First-principles data

[PBE0-D3(BJ)//ωB97X-D3(BJ)] intermediate in the oxidative addition reaction RhCl₃ + N₂H₄ → Rh(NH₂)₂Cl₃ in the gas phase, singlet, with both the old and the new bonds (remark: not checked against measurements; a ground state's spin is unsure): relative enthalpy at 298 K (vs. separated reactants) = -189.3 kJ mol⁻¹
[PW6B95-D3(BJ)//ωB97X-D3(BJ)] intermediate of the gas-phase protolysis Pt(CH3)3Cp + HI → Pt(CH3)2CpI + CH4, singlet, whose only reacting bonds are the old Pt-C and the new H-C (remark: not checked against measurements): relative enthalpy at 298 K (vs. separated reactants) = 81.2 kJ mol⁻¹
[PW6B95-D3(BJ)//ωB97X-D3(BJ)] entrance-channel complex of the gas-phase WH₃Br₂ + BH₃ → WH₄Br + BH₂Br exchange reaction, doublet (remark: not checked against measurements; strong spin-orbit coupling is left out): relative enthalpy at 298 K (vs. separated reactants) = -166.8 kJ mol⁻¹
[PW6B95-D3(BJ)//ωB97X-D3(BJ)] gas-phase product complex Sc(N(CH₃)₂)2(CH₃O)·HN(CH₃)₂ from the protonolysis Sc(N(CH₃)₂)3 + CH₃OH, singlet (remark: not checked against measurements): relative enthalpy at 298 K (vs. separated reactants) = -197.4 kJ mol⁻¹
[ωB97M-V//ωB97X-D3(BJ)] post-reaction complex of the ligand exchange SiHF₃ + AlH₃ → SiH₂F₂ + AlH₂F in the gas phase, singlet (remark: not checked against measurements): relative enthalpy at 298 K (vs. separated reactants) = -80.5 kJ mol⁻¹
[r²SCAN-D4//ωB97X-D3(BJ)] reactant complex of the gas-phase ligand exchange Rh(hfac)(CO)2 + BH3 → RhH(CO)2 + BH2OC(CF3)(CHC(CF3)(O)), singlet; hfac: hexafluoroacetylacetonate (remark: not checked against measurements): relative enthalpy at 298 K (vs. separated reactants) = -49.7 kJ mol⁻¹
[PW6B95-D3(BJ)//ωB97X-D3(BJ)] gas-phase adduct of Ga(C₂H₅)₂Cl with HCl preceding protonolysis to Ga(C₂H₅)Cl₂ and C₂H₆, singlet (remark: not checked against measurements): relative enthalpy at 298 K (vs. separated reactants) = -25.3 kJ mol⁻¹
[r²SCAN-D4//ωB97X-D3(BJ)] product complex of the gas-phase abstraction Ni(Me-amd)2 + OH → Ni(CH3NC(CH3)NCH2)(Me-amd) + H2O, doublet; Me-amd: N,N'-dimethylacetamidinate (remark: not checked against measurements): relative enthalpy at 298 K (vs. separated reactants) = -177.1 kJ mol⁻¹
[r²SCAN-D4//ωB97X-D3(BJ)] reactant complex of the gas-phase abstraction Rh(EtCp)(chd) + OH → Rh(cyclo[C(CH2CH2)CHCHCHCH])(chd) + H2O, doublet; chd: 1,3-cyclohexadiene (remark: not checked against measurements): relative enthalpy at 298 K (vs. separated reactants) = -95.4 kJ mol⁻¹
[PW6B95-D3(BJ)//ωB97X-D3(BJ)] reactant complex of the gas-phase reaction Mo(cyclo[CH2CHCHCHCHCHCH])(CO)2 + Si(OH)3(Si(OH)3) → Mo(cyclo[CH2CHCHCHCHCHCH])(Si(OH)3)2(CO)2, singlet; second reactant: a molecular model of an oxygen vacancy, which is an Si-Si bond; surface modeled: silica (remark: not checked against measurements): relative enthalpy at 298 K (vs. separated reactants) = -110.1 kJ mol⁻¹
[PW6B95-D3(BJ)//ωB97X-D3(BJ)] the product complex of the gas-phase protolysis Pt(NH2)F5 + NH3 → Pt(NH2)2F4 + HF, triplet (remark: not checked against measurements; strong spin-orbit coupling is left out): relative enthalpy at 298 K (vs. separated reactants) = -178.5 kJ mol⁻¹
[PBE0-D3(BJ)//ωB97X-D3(BJ)] the reactant complex of the gas-phase reaction Ru(cyclo[CHCHCHCHN])(EtCp) + SiF(OSiH3)3 → Ru(cyclo[CHCHCHCHN])F + Si(OSiH3)3(cyclo[C(CH2CH3)CHCHCHCH]), singlet; second reactant: a molecular model of a fluoride; surface modeled: silica (remark: not checked against measurements): relative enthalpy at 298 K (vs. separated reactants) = -35.7 kJ mol⁻¹